Computed values

PBE0-D3(BJ)//ωB97X-D3(BJ) gives the reaction LaCl<sub>2</sub>(NiPr<sub>2</sub>)(g) + e⁻ → LaCl<sub>2</sub>⁺(g) + NiPr<sub>2</sub>(g) + 2e⁻ (remark: not checked against measurements) a thermochemical threshold at 0 K of 9.59 eV.

DD-RSH-CAM gives interstitial Au in ZrSiO4 (I41/amd) (remark: a lower state may be missing; spin-orbit coupling matters here, and is left out; the carriers may be the host's own; less sure for a partly filled d or f shell; this method missed its lab check) a transition level ε(3+/2+) measured from the VBM of 2.09 eV, a transition level ε(3+/2+) measured down from the CBM of 5.91 eV, a transition level ε(2+/+) measured from the VBM of 2.62 eV and a transition level ε(2+/+) measured down from the CBM of 5.38 eV.

r2SCAN on HSE06 geometries gives a pair made of an interstitial sodium atom and carbon replacing silicon in low quartz (silica) (charge 0, spin 1/2, about C1 symmetry, nucleus: Si with 4 O at 1.60 to 1.65 Å, 2.65 Å from the atom with the most spin) (remark: the isotropic part lacks core polarization) an isotropic hyperfine interaction with the ²⁹Si nucleus of -17.6 MHz and a ²⁹Si anisotropic HFCC A<sub>aniso</sub> (A∥ = A<sub>iso</sub> + 2A_aniso) of -2.01 MHz.

ωB97M-V//ωB97X-D3(BJ) gives gaseous MoCl3(NCMe)2 (name: bis(acetonitrile)trichloromolybdenum) (remark: not checked against measurements; a ground state's spin is unsure; the ion may have a lower form) an adiabatic electron affinity (anion is a weakly bound complex of fragments) of 1.79 eV.

RPBE at r2SCAN's lattice gives silicon replacing hafnium in ordered Hf<sub>0.5</sub>Zr<sub>0.5</sub>O<sub>2</sub> (Pc, #7) (polar orthorhombic polymorph, Hf/Zr ordered in alternate (001) layers, net charge -1, local symmetry C1) an average distance between the defect Si atom and 3 neighboring O atoms of 1.716 angstrom.

r2SCAN+rVV10 predicts that the reaction AsH2C(CH3)3(g) → AsHC(CH3)3* + H* (dissociative adsorption; AsHC(CH3)3 goes to the Al atom and H to the Sb atom) at two bonded surface atoms (bare Al and bare Sb) on AlSb(110) clean surface (slab model with a 1.61 nm² lateral cell) has a QTAIM (Bader) charge of the reacting Sb atom at the transition state of -1.31 e, a QTAIM (Bader) charge of the reacting Al atom at the transition state of 1.83 e, a QTAIM (Bader) charge of the reacting As atom at the transition state of -0.03 e and a QTAIM (Bader) charge of the reacting H atom at the transition state of -0.10 e.

HISS predicts that Tc on Al's site in wurtzite AlN (P63mc) (net spin 4 μB at charge 0 and 5 μB at charge -1, in a metastable form at charge 0) has a configuration coordinate displacement ΔQ for the 0/-1 transition of 1.98 amu^½ Å and a ΔR<sub>max</sub> between charge states 0 and -1 of 0.27 angstrom.

BEEF-vdW on rev-vdW-DF2 geometries predicts that an ordered monolayer of the thiol C11H25NS (R-SH → RS* + H*, R = 11-aminoundecyl, H* on a surface anion) on clean GaN(10-10) (remark: not checked against measurements; a small difference, which magnifies errors) has a differential reaction energy per molecule from 2.43 to 3.04 molecules/nm² (negative = favorable) of -3.4 eV and a differential reaction energy per molecule from 3.04 to 4.06 molecules/nm² (negative = favorable) of -3.1 eV.

RPBE gives Ti diffusion along the Σ9 (114)[1-10] STGB in bcc Mo (remark: the same calculation in r2SCAN missed its lab check) a sum of migration energy along [1-10] and any defect formation energy of 2.56 eV, a sum of migration energy along [22-1] and any defect formation energy of 2.96 eV, a change in diffusion activation energy from bulk to boundary (direction of lowest activation energy) of -1.53 eV and a minimum Q<sub>gb</sub> plus segregation energy, relative to lattice diffusion of -1.79 eV.

r2SCAN+rVV10 gives N<sub>2</sub> adsorbed on 4H-SiC(0001) with monolayer H termination of the top Si atoms (associative (non-dissociative) adsorption at 1.02 nm⁻²) a closest nonbonded contact between adsorbate N and surface H of 3.06 angstrom and a largest-magnitude change in N-N bond length on adsorption (signed) of 0.001 angstrom.

r2SCAN gives Ti diffusion along the Σ3(112)[1-10] symmetric tilt GB in bcc W (remark: this method missed its lab check) a sum of migration energy along [1-10] and any defect formation energy of 4.91 eV, a sum of migration energy along [11-1] and any defect formation energy of 4.85 eV, a change in diffusion activation energy from bulk to boundary (direction of lowest activation energy) of -0.72 eV and a minimum Q<sub>gb</sub> plus segregation energy, relative to lattice diffusion of -0.58 eV.

HSE06 predicts that a pair made of an interstitial copper atom and nitrogen replacing oxygen in alpha-alumina (charge +2, spin 1, about C1 symmetry, nucleus: O with 4 Al at 1.90 to 2.09 Å and 1 Cu at 1.94 Å, 1.94 Å from the atom with the most spin, mean of 2 alike) has an oxygen-17 hyperfine interaction tensor eigenvalue closest to zero of -8.69 MHz, an intermediate-magnitude principal value of the ¹⁷O hyperfine tensor of -9.31 MHz, a principal component of A(¹⁷O) with the largest absolute value of -45.0 MHz and a core correction A<sub>1c</sub> to the ¹⁷O Fermi-contact hyperfine coupling of 9.55 MHz.